Calculated properties

When Hf(MeCp)2Me(OMe) adsorbed on amorphous Al2O3 with 7.2 OH per nm² (molecular adsorbate, areal density 0.45 nm⁻²) is calculated with RPBE-D3//r²SCAN+rVV10 (remark: not checked against measurements; one small patch, and a learned potential made the glass; the surface is metastable, as it has a lower form; a bond of the surface opens), the adsorption energy, defined as E(adsorbate/surface) − E(surface) − E(free adsorbate) is -1.27 eV. We ran rev-vdW-DF2 on the W(CO)6 adsorption complex on clean Ru(0001) (molecular adsorbate, areal density 0.99 nm⁻²) (remark: the same calculation in r2SCAN+rVV10 missed its lab check; at best metastable, as a reacted form is lower in r2SCAN+rVV10) and found that its adsorption energy, defined as E(adsorbate/surface) − E(surface) − E(free adsorbate) is -3.36 eV. We ran r²SCAN+rVV10//rev-vdW-DF2 on adsorbed MoOF4 on Mo(110) with preadsorbed H at 10.7 atoms/nm² (lateral cell area: 1.12 nm²) (remark: the same calculation in rev-vdW-DF2 missed its lab check on clean surfaces) and found that its energy of adsorption (negative = exothermic) is -3.48 eV. We ran ωB97M-V//r²SCAN+rVV10 on B2H6 adsorbed on the α-quartz SiO2 (0001) surface (9.7 geminal silanols nm⁻²) (molecular adsorbate, areal density 0.70 nm⁻²) (remark: the same calculation in r2SCAN+rVV10 missed its lab check) and found that its adsorption energy, defined as E(adsorbate/surface) − E(surface) − E(free adsorbate) is -0.26 eV. When Hf(NMe2)4 adsorbed on amorphous HfO2 with 6.7 F per nm² (molecular adsorbate, areal density 0.84 nm⁻²) is calculated with rev-vdW-DF2//r²SCAN+rVV10 (remark: not checked against measurements; one small patch, and a learned potential made the glass; the surface is metastable, as it has a lower form), the adsorption energy, defined as E(adsorbate/surface) − E(surface) − E(free adsorbate) is -2.30 eV. When H2O adsorbed on a bare TiSi2 (C54) (001) slab (molecular adsorbate, areal density 0.64 nm⁻²) is calculated with r²SCAN+rVV10 (remark: not checked against measurements; the thin slab distorts; the surface is metastable, as it has a lower form), the adsorption energy, defined as E(adsorbate/surface) − E(surface) − E(free adsorbate) is -1.03 eV. When AlBr2I on the γ-TiAl(110) surface terminated by Al is calculated with rev-vdW-DF2 (remark: this method missed its lab check), the energy of adsorption (negative = exothermic) is -2.19 eV and the formation energy taking Al(s), HBr(g), HI(g) and H2(g) as the reference states is -5.09 eV. When AlMe3 adsorbed on amorphous Si3N4 with 4.3 NH2 and 4.3 NH per nm² (coverage 0.86 per nm², intact) is calculated with rev-vdW-DF2//r²SCAN+rVV10 (remark: not checked against measurements; one small patch, and a learned potential made the glass; counts from the monomer, though the vapour can be largely dimers; the surface is metastable, as it has a lower form), the adsorption energy, defined as E(adsorbate/surface) − E(surface) − E(free adsorbate) is -1.46 eV.